First-principles data

At the CCSD(T)//ωB97X-D3(BJ) level, the gas-phase dissociative electron attachment e⁻ + ZnFCl → ZnCl⁻ + F (remark: not checked against measurements) shows a thermochemical reaction threshold ΔE(0 K) of 3.14 eV.
According to PBE0-D3(BJ)//ωB97X-D3(BJ), dissociative electron attachment to gas-phase YCl3(C2H4) yielding YCl2(C2H4)⁻ + Cl (remark: not checked against measurements) has a thermochemical reaction threshold ΔE(0 K) of 2.92 eV.
According to CCSD(T)//ωB97X-D3(BJ), the gas-phase dissociative ionization e⁻ + ReO3Me → ReO2Me + O⁺ + 2 e⁻ (remark: not checked against measurements) has a thermochemical reaction threshold ΔE(0 K) of 20.06 eV.
According to r2SCAN-D4//ωB97X-D3(BJ), the gas-phase dissociative ionization e⁻ + TiCp(OMe)2 → Ti(OMe)2 + Cp⁺ + 2 e⁻ (remark: not checked against measurements) has a thermochemical reaction threshold ΔE(0 K) of 12.19 eV.
At the ωB97M-V//ωB97X-D3(BJ) level, the gas-phase negative-ion formation process ScCl + e⁻ → Cl⁻ + Sc (remark: not checked against measurements; a ground state's spin is unsure; spin-contaminated) shows a thermochemical reaction threshold ΔE(0 K) of 0.93 eV.
At the B2GP-PLYP-D3(BJ)//ωB97X-D3(BJ) level, the gas-phase dissociative electron attachment e⁻ + AsH2Ph → AsHPh⁻ + H (remark: not checked against measurements) shows a thermochemical reaction threshold ΔE(0 K) of 1.50 eV.
At the B2GP-PLYP-D3(BJ)//ωB97X-D3(BJ) level, the gas-phase dissociative ionization e⁻ + CF2ICF2I → CF2ICF2⁺ + I + 2 e⁻ (parent molecule: tetrafluoro-1,2-diiodoethane) (remark: this method's mean absolute error is over its lab check's limit) shows a thermochemical reaction threshold ΔE(0 K) of 10.62 eV.
At the CCSD(T)//ωB97X-D3(BJ) level, gas-phase dissociative attachment (e + Y(OH)2 → OH⁻ + Y(OH)) (remark: not checked against measurements) shows a thermochemical reaction threshold ΔE(0 K) of 3.08 eV.